Within DFT (LDA), GaHg2AgS4 (space group No. 121) is found to have a ΔHf of -0.49 eV per atom. MoSrS4 (space group No. 141) was studied in LAK, where its electron effective mass m* equals 0.62 mₑ. Co4Y2Si3P (space group No. 99) (ferromagnetic (100) planes stacked antiferromagnetically) was studied in SOGGA, where its magnetic moment per atom equals 0.00 Bohr magnetons per atom. Within SevenNet-0+D3(BJ) (machine-learned potential), LaSr2O3F (space group No. 129) is found to have a mean atomic volume of 19.2 Å³ per atom. Within mBEEF, ordered Cs2MgSn0.5Si0.5 (space group No. 38) is found to have a mean atomic volume of 46.4 Å³ per atom. TlAuCdS2 (space group P2/c) (on the lattice of TlAgCdS2) was studied in PET-MAD-S 1.6 (machine-learned potential), where its bulk modulus B equals 22 GPa. Within DFT-PBEsol, AlCu2BSe4 (space group No. 40) is found to have a ΔHf of -0.31 eV per atom. ordered Hf1.5Ti0.5N (space group No. 38) was studied in DFT-r2SCAN, where its N(E) within ~0.2 eV of EF equals 0.416 states/eV per atom.